First-principles data

With r2SCAN+rVV10, we obtain for the 119Sn Mössbauer parameters of Cs2SnP2 [Ibam] a Sn Mössbauer isomer shift with respect to CaSnO3 or SnO2 of 1.59 mm/s, a quadrupole splitting ΔEQ of Sn of 0.17 mm/s, an electric field gradient Vzz at Sn of -2.00 ×10²¹ V/m² and an EFG asymmetry parameter η at the Sn site of 0.03.